r2SCAN+rVV10 predicts that a 6-atom Rh cluster on the bare RuAl(110) surface (most stable structure located, not reacted with the substrate) (remark: this method missed its lab check; a larger cell may hold a lower, longer shape; the program warned about an electronic state; the slab's magnetism may be an artefact) has a binding energy per atom against isolated adatoms (positive if bound) of 0.49 eV, an energy to detach one atom as an isolated adatom of 0.91 eV, an energy per atom relative to the bulk metal of 0.47 eV, a binding energy per atom against free atoms (positive if bound) of 5.31 eV, an energy to split into adsorbed clusters of 4 and 2 atoms of 1.10 eV and an energy to split into adsorbed clusters of 3 and 3 atoms of 0.67 eV.

HSE06 on r2SCAN geometries gives a Ga atom (bonded to 4 O; 3.75 Å from the defect) at an O vacancy (charge +2; the missing O was bonded to 3 In; nearest metals In at 2.2 Å, In at 2.3 Å, In at 2.4 Å, Zn at 2.8 Å and Ga at 3.4 Å) in InGaZnO$_4$ (amorphous, quench rate = 3 K/ps) (remark: such values missed their lab check; a learned potential made the glass; includes a lasting rearrangement of the glass) a quadrupole coupling C_Q of ⁷¹Ga of 23.9 MHz.

r2SCAN+SOC predicts that B2 YMg (geometry optimized at the r²SCAN level) has a mean Fermi velocity of 4.19 ×10⁵ m/s.

PBE0-D3(BJ)//ωB97X-D3(BJ) gives the gas-phase electron-impact dissociative ionization e + Ti(CF$_3$)Cl$_3$ → TiCl$_3$⁺ + CF$_3$ + 2e (remark: not checked against measurements) a thermochemical threshold energy at 0 K of 10.82 eV.

ωB97M-V//ωB97X-D3(BJ) gives the gas-phase dissociative electron attachment e⁻ + MoO(Me-amd) → Mo(Me-amd) + O⁻ (Me-amd: N,N'-dimethylacetamidinato) (remark: not checked against measurements) a thermochemical threshold energy at 0 K of 5.60 eV.

transition-state theory on rev-vdW-DF2//r2SCAN+rVV10 predicts that the reaction [C2H5O]* + Ru(tmm)(CO)3 → [C2H5O]Ru(tmm)(CO)2* + CO (Ru(tmm)(CO)3 = tricarbonyl(trimethylenemethane)ruthenium) at a full inhibitor layer of ethanol (bound by EtOH → C2H5O* + ½ H2; 6.7 per nm²), less one molecule per cell, on bare (100) face of TiN (in-plane cell area 1.78 nm², pressure of the gas 10 Pa) (remark: not checked against measurements; from a constrained structure, not a true saddle; the final products' energy is unknown; with estimated vibrations) has a log10 of the net rate per site in s⁻¹, ignoring competing reactions (150 °C) of -44.3, a log10 of the net rate per site in s⁻¹, ignoring competing reactions (250 °C) of -36.3 and a log10 of the net rate per site in s⁻¹, ignoring competing reactions (350 °C) of -30.8.

DFT-PBEsol gives a rutile-based superlattice of TiO$_2$ and HfO$_2$ layered parallel to the (001) plane (alternating 2 and 2 cation layers, zero stress, space group I$\bar{4}$, ideal rutile axes with a ≤ b) (remark: the same calculation in PBEsol on the r2SCAN+rVV10 structure missed its lab check; functionals give different space groups) an optical permittivity along a of 5.74, an optical permittivity along b of 5.74 and an optical permittivity along c of 6.53.

HSE06//r2SCAN+rVV10 predicts that the reaction HF(g) → HF(surface, split or whole) on restructured a-Al$_2$O$_3$ with F after adsorption of 5.4 HF molecules per nm² (1.11 nm^2 surface supercell) (remark: not checked against measurements; a rebuilt layer, which a real surface needn't reach; one patch of a glass that a learned potential made) has a mean reaction energy (from zero up to this coverage) of -1.18 eV and a mean reaction energy (from 3.6 per nm² up to this coverage) of -1.03 eV.

ωB97M-V//ωB97X-D3(BJ) gives gaseous Mo(iPr)F5 (name: pentafluoro(isopropyl)molybdenum) a C 2p share of the orbital emptied by vertical ionization of 39 %, a Mo 4d share of the orbital emptied by vertical ionization of 27 %, a F 2p share of the orbital emptied by vertical ionization of 16 %, a H 1s share of the orbital emptied by vertical ionization of 13 % and a root-mean-square radius of the orbital emptied by vertical ionization of 1.9 Å.

PBE0-D3(BJ) gives the gas-phase reaction GeCl3(OiPr) → GeCl2(OiPr) + Cl a bond dissociation enthalpy at 298 K of 371.2 kJ/mol and a reaction entropy at 298 K and 1 bar of 147 J/(mol K).

HSE06 on r2SCAN+rVV10 geometries predicts that monoclinic P21/c ZrO$_2$ co-doped with Ga (12.5%) and Ta (12.5%) on the cation sublattice (relaxed lattice parameters and positions (zero stress), one Zr$_{24}$Ga$_4$Ta$_4$O$_{64}$ SQS, no configurational averaging) (remark: not checked against measurements) has a computed band gap (counting any defect levels) of 4.87 eV.

RPBE//rev-vdW-DF2 predicts that the reaction Sc(acac)* → Sc* + acac* on Al/Sc-terminated Al3Sc(111) (acac: acetylacetonate) (remark: an earlier saddle may be higher) has an activation barrier from the adsorbed reactant of 2.52 eV.